Calculated properties

transition-state theory on HSE06-D3(BJ)//r²SCAN+rVV10 gives the reaction MoCl5 → MoCl4* + Cl* at a full inhibitor layer of butanethiol (bound by BuSH → C4H9S* + H*; 0.7 per nm²) on dried amorphous SiO2, with strained, exposed Si and 1.4 free OH per nm² (1.45 nm² cell, gas at 10 Pa) (remark: not checked against measurements; one patch of a glass that a learned potential made; the slab has a lower form; with estimated vibrations) an Arrhenius activation energy at 400 °C, relative to the adsorbed state of 1.10 eV, a log10(k/s⁻¹) from the adsorbed state at 400 °C of 5.0, a log10 of the reverse rate constant in s⁻¹ at 400 °C of 0.7 and a log10 of the site-normalised forward rate (s⁻¹) at 400 °C, reverse step neglected of -2.1.